{"formula": "K₂H₂VOF₅", "sg": "C2/c", "case": "neutral O monovacancy, supercell of 44 atoms", "xc": "CAM-B3LYP", "calculated largest energy gap near the Fermi level [eV]": 7.018, "calculated HOMO-LUMO gap [eV]": 7.018, "M_tot per cell [μB]": 8, "maximum local spin moment [μB]": 1.852}
{"formula": "TiGeO₄", "sg": "Cm", "xc": "HSE", "calculated largest energy gap near the Fermi level [eV]": 4.218, "calculated HOMO-LUMO gap [eV]": 4.218}
{"formula": "MgIn₂As₂", "case": "(10-10) film, around 10 Å in thickness, indices relative to the ordered structure's axes, outermost In exchanged for Al", "xc": "r²SCAN", "remark": "doubtful", "D(E) averaged from about 0.2 eV below to about 0.2 eV above E_F [states/eV per atom]": 0.540}
{"formula": "SrMgRh₂Ge₂", "sg": "P4mm", "xc": "HSEsol", "D(E) averaged from about 0.4 eV below to about 0.4 eV above E_F [states/eV per atom]": 0.307}
{"formula": "TaNbC2", "sg": "I41/amd", "case": "(001) surface, 6.7 Å film", "xc": "r²SCAN", "calculated electronic band gap [eV]": 0.00}
{"formula": "CaLa2Pd2", "sg": "P4/mbm", "case": "(101) surface, 12.7 Å film", "xc": "HSE", "calculated electronic band gap [eV]": 0.00}
{"formula": "ZrTiZnGa(100)", "sg": "I4̄m2", "case": "6.2 Å thick film", "xc": "DFT-LDA", "D(E) averaged from about 0.2 eV below to about 0.2 eV above E_F [states/eV per atom]": 1.156}
{"formula": "BeAg₂SnTe₂S₂", "sg": "C2", "xc": "HSE", "calculated electronic band gap [eV]": 1.39}
{"formula": "Ag2CdSiSe2Te2", "sg": "Fmm2", "case": "As substituting for Te, 1 in 8", "xc": "r²SCAN", "unit cell dimension a [Å]": 8.331, "b-axis length [Å]": 8.688, "c-axis lattice parameter [Å]": 12.41, "mean dopant-site bond length (CN = 4) [Å]": 2.497, "volume change per atom [%]": -1.807}
{"formula": "CoAl2S4", "sg": "I41/amd", "case": "Ge substituting for Al, 1 in 8", "xc": "HSE", "remark": "not the ground state; doubtful: it includes the strain energy of another functional's geometry", "substitution energy E_sub [eV]": 3.10}
{"formula": "Ti₃Bi", "sg": "C2/c", "xc": "r²SCAN+SOC", "D(E) averaged from about 0.4 eV below to about 0.4 eV above E_F [states/eV per atom]": 0.997}
{"formula": "MgZn₂Se₃(100)", "sg": "I4̄m2", "case": "4.0 Å thick film", "xc": "GGA-PBEsol", "calculated electronic band gap [eV]": 2.52}
{"formula": "ordered Hg₀.₄Zn₀.₆Te(100)", "sg": "I4̄m2", "case": "4.4 Å thick film", "xc": "GGA-PBEsol", "⟨d_NN⟩ [Å]": 2.614, "geometric slab thickness excluding atomic radii [Å]": 2.860, "smallest interatomic separation [Å]": 2.557}
{"formula": "RaMg₂S₃", "sg": "Immm", "case": "S-site Bi (6-fold site), 1 of 27 replaced", "xc": "r²SCAN+D3(BJ)-ATM", "M_tot per cell [μB]": 1, "maximum local spin moment [μB]": 0.325}
{"formula": "Ba₃In₂Ge₂", "sg": "Immm", "xc": "PET-MAD-S 1.6 (machine-learned potential)", "average volume per atom [Å³ per atom]": 34.3}
{"formula": "Tl₂RuCl₂Br₄(001)", "sg": "C2/m", "case": "11.7 Å thick film", "xc": "HISS", "calculated electronic band gap [eV]": 1.99}
{"formula": "InTeS2", "sg": "R-3m", "case": "(10-10) surface, 10.9 Å film", "xc": "r²SCAN", "⟨d_NN⟩ [Å]": 2.543, "geometric slab thickness excluding atomic radii [Å]": 10.59, "smallest interatomic separation [Å]": 2.310}
{"formula": "SnSi7C2", "sg": "Cm", "case": "neutral Si vacancy (site 2 of 7), 30-atom cell", "xc": "r²SCAN", "mean radial displacement of the defect's first coordination shell (positive outward) [Å]": -0.302, "displacement d_max of the most displaced host atom [Å]": 0.723}
{"formula": "Ag₄Al₃(100)", "sg": "Immm", "case": "7.6 Å thick film", "xc": "DFT-LDA", "work function Φ [eV]": 4.50}
{"formula": "wolframite indium tantalate", "sg": "P2/c", "case": "In-site Zn, 1 of 4 replaced", "xc": "r²SCAN+rVV10", "substitution energy E_sub [eV]": 3.12}
{"formula": "Ta₄TiC₅", "sg": "R3̄m", "xc": "r²SCAN", "D(E) averaged from about 0.4 eV below to about 0.4 eV above E_F [states/eV per atom]": 0.295}
{"formula": "Ru3Pt5", "sg": "P4/mmm", "case": "(110) surface, 7.7 Å film", "xc": "HSE", "calculated electronic band gap [eV]": 0.00}
{"formula": "Lu₂Au₂In(100)", "sg": "P4/mbm", "case": "11.6 Å thick film", "xc": "r²SCAN+SOC", "E_surf [J/m2]": 1.48}
{"formula": "AgCd2GaSe4", "sg": "Cm", "case": "(010) surface, 6.3 Å film", "xc": "HSE03", "ionization potential [eV]": 5.89}